Simulation summary

ordered W<sub>0.5</sub>Mo<sub>0.5</sub>Se<sub>2</sub> [No. 187], (0001) in-plane biaxial strain of +1.5% by PBE+D3(BJ) (remark: without LO-TO splitting) → highest zone-center phonon frequency 345 cm-1
L10 GaTi by DFT-PBE (remark: without LO-TO splitting) → highest zone-center phonon frequency 276 cm-1
SnSrO<sub>2</sub>S [No. 123] by SevenNet-0 (machine-learned potential) (remark: without LO-TO splitting) → highest zone-center phonon frequency 551 cm-1
Sn2GeSiO8 [R3m] by rigid-ion Morse (force field) (remark: without LO-TO splitting) → highest zone-center phonon frequency 1038 cm-1
MgLi<sub>3</sub> [No. 225] by DFT-PBE (remark: without LO-TO splitting) → highest zone-center phonon frequency 331 cm-1
ordered GaP<sub>0.6</sub>As<sub>0.4</sub> [No. 160] by DFT-PBE (remark: without LO-TO splitting) → highest zone-center phonon frequency 361 cm-1
IrNi3Si4 [Cc] by GFN1-xTB (tight binding) (remark: without LO-TO splitting) → highest zone-center phonon frequency 362 cm-1
ordered Sn<sub>0.25</sub>Ge<sub>0.75</sub> [No. 115], (100) in-plane biaxial strain of -1% by DFT (LDA) (remark: without LO-TO splitting) → highest zone-center phonon frequency 269 cm-1
Cd4HgSe5 [Imm2] by PET-OMat-S (machine-learned potential) (remark: without LO-TO splitting) → highest zone-center phonon frequency 179 cm-1
rock salt titanium monocarbide [No. 225], under uniaxial strain of -2% in the [001] direction by DFT-PBE (remark: without LO-TO splitting) → highest zone-center phonon frequency 569 cm-1
SnWS<sub>4</sub> [No. 187] by PBE+D3(BJ) (remark: without LO-TO splitting) → highest zone-center phonon frequency 402 cm-1
In<sub>2</sub>GaB<sub>3</sub>Sb<sub>6</sub> [No. 156] by PET-MAD-S 1.6 (machine-learned potential) (remark: without LO-TO splitting) → highest zone-center phonon frequency 560 cm-1
KLiNb2O6 [R32] by SevenNet-l3i5 (machine-learned potential) (remark: without LO-TO splitting) → highest zone-center phonon frequency 853 cm-1
hexagonal diamond (carbon) by DFT-PBEsol (remark: without LO-TO splitting) → highest zone-center phonon frequency 1312 cm-1; vs measured: C (diamond, Fd-3m): highest zone-centre phonon = 1332 cm⁻¹ (single crystal, Raman)
B2 ruthenium aluminide, (001) in-plane biaxial strain of -3% by DFT-PBE (remark: without LO-TO splitting) → highest zone-center phonon frequency 338 cm-1
NiPdSi<sub>2</sub> [No. 31] by PET-OMat-S (machine-learned potential) (remark: without LO-TO splitting) → highest zone-center phonon frequency 415 cm-1